Computed values

| crystal | space group | functional | formation energy [eV per atom] | experiment |
|---|---|---|---|---|
| SnRbICl2 | Pnma | r2SCAN+rVV10 | -1.4 | - |
| TaLiS2 | P2_1/m | r2SCAN | -1.4 | - |
| ThSiS | I4/mmm | r2SCAN | -1.5 | - |
| Cs4Au2CNCl | R3m | r2SCAN+rVV10 | -0.8 | - |
| Sn2Mn | I4/mcm | r2SCAN | 0.0 | formation enthalpy = -27.4 kJ/mol (tetragonal, 298 K) |
| BeB | R-3m | PBE | 0.2 | - |
| pyrite-type RuS2 | - | PBE | -0.6 | formation enthalpy = -205.9 kJ/mol (cubic, 298 K) |
| In2AgTe3I | Cm | r2SCAN+rVV10 | -0.4 | - |
| Na2BaSnTe4 | I-42m | r2SCAN | -1.1 | - |
| GaAlB2O6 | C2 | r2SCAN | -2.6 | - |
| Cr3NaSe3S2 | P2_1/m | PBE | -0.7 | - |
| V3Ti3BP2 | P-62m | r2SCAN | -1.0 | - |
| InBeCuS3 | Cc | r2SCAN | -0.8 | - |
| NbI3Br2 | P6_3/mmc | optB86b-vdW | -0.5 | - |
| Tl2TeBr2Cl4 | I4/m | r2SCAN+rVV10 | -0.9 | - |
| LuO2H2Cl | Pnma | r2SCAN+D4 | -2.3 | - |